First-principles data

We ran HSE06 hybrid DFT on a (100)-oriented β-PtO2 surface in Pnnm (top layer O, then Pt, from the bulk band edges) and found that its electron affinity is 6.6 eV.
When a (10-1)-oriented TiS3 surface in P21/m (top layer a half-occupied layer of S, then Ti, a half-occupied layer of S and S, from the bulk band edges) is calculated with HSE06 hybrid DFT, the electron affinity is 4.5 eV.
We ran HSE06 hybrid DFT on a (10-11)-oriented hexagonal GdH3 surface in P-3c1 (top layer 2 H, then H and Gd, from the bulk band edges) and found that its electron affinity is 3.9 eV.
We ran HSE06 hybrid DFT on a (100)-oriented HfY2O5 surface in Cmcm (top layer HfY2O5, then HfY2O5, from the bulk band edges) and found that its electron affinity is 0.5 eV.
We ran HSE06 hybrid DFT on the (011) surface of CsReO4 in Pnma (ending in half a plane of O over Re, half a plane of O and O, from the bulk band edges) and found that its electron affinity is 3.7 eV.
When a (101)-oriented tetragonal Mo3Gd2O12 surface (top layer O, then O and O, from the bulk band edges) is calculated with r2SCAN meta-GGA, the electron affinity is 3.6 eV.
When the (100) surface of BaSnO2 in P21/c (ending in O over Sn and O, from the bulk band edges) is calculated with r2SCAN meta-GGA, the electron affinity is 3.5 eV.
We ran HSE06 hybrid DFT on the (102) surface of Cu4CdZnSn2S8 in P-42m (ending in S over Cu2ZnSnS2, from the bulk band edges) and found that its electron affinity is 4.8 eV.
When a (0001)-oriented Mo3WSe4S4 surface in P3m1 (top layer S, then Mo, S and S, from the bulk band edges) is calculated with HSE06 hybrid DFT, the electron affinity is 4.6 eV.
When the (111) surface of LuCu2O4 in C2/c (ending in Cu over O, from the bulk band edges) is calculated with r2SCAN meta-GGA, the electron affinity is 4.6 eV.
We ran r2SCAN meta-GGA on a (001)-oriented SrSe2O5 surface in P-1 (top layer O, then Se, from the bulk band edges) and found that its electron affinity is 3.1 eV.
When the (100) surface of SrMgB2O5 in P21/c (ending in O over O and MgB, from the bulk band edges) is calculated with HSE06 hybrid DFT, the electron affinity is 0.7 eV.
We ran HSE06 hybrid DFT on a (011)-oriented GaNiAg2F7 weberite surface (top layer 2 F (out of 3 F), then F, from the bulk band edges) and found that its electron affinity is 4.7 eV.
We ran r2SCAN meta-GGA on a (110)-oriented Al2Ag2TeS3 surface in C2 (top layer Ag, then S, from the bulk band edges) and found that its electron affinity is 3.7 eV.
We ran HSE06 hybrid DFT on a (11-20)-oriented HfSr4O6 surface in R-3c (top layer 2 Sr, then 2 O, from the bulk band edges) and found that its electron affinity is -0.6 eV.
When a (001)-oriented Nb2SiTe4 surface in P21/c (top layer 2 Te, then Nb2Si, from the bulk band edges) is calculated with HSE06 hybrid DFT, the electron affinity is 4.2 eV.
When a (112)-oriented SnMgAg2Se4 surface in I-4 (top layer 3 Se (out of 4 Se), then Ag2MgSn, from the bulk band edges) is calculated with r2SCAN+rVV10, the electron affinity is 5.4 eV.
We ran HSE06 hybrid DFT on a (010)-oriented TaBiO4 surface in Pnna (top layer a half-occupied layer of Bi, then O, from the bulk band edges) and found that its electron affinity is 1.4 eV.
When a (101)-oriented stannite ZnCu2GeS4 surface (top layer a half-occupied layer of Zn, then S, from the bulk band edges) is calculated with r2SCAN meta-GGA, the electron affinity is 4.2 eV.
We ran HSE06 hybrid DFT on the (101) surface of CdZnSn2As4 in I-4 (ending in half a plane of As over Cd, from the bulk band edges) and found that its electron affinity is 4.3 eV.
We ran r2SCAN meta-GGA on the (001) surface of Cd3SiO5 in P4/nmm (ending in half a plane of Cd over O, from the bulk band edges) and found that its electron affinity is 3.4 eV.
When a (011)-oriented GaAgSeS surface in I212121 (top layer S, then Ga, from the bulk band edges) is calculated with r2SCAN meta-GGA, the electron affinity is 4.8 eV.
When a (010)-oriented TiHf3O8 surface in P-1 (top layer 2 O, then 2 O and 2 Hf, from the bulk band edges) is calculated with r2SCAN meta-GGA, the electron affinity is 4.3 eV.
We ran r2SCAN meta-GGA on a (11-20)-oriented InLaO3 surface in P63/mmc (top layer InLaO3, then InLaO3, from the bulk band edges) and found that its electron affinity is 2.9 eV.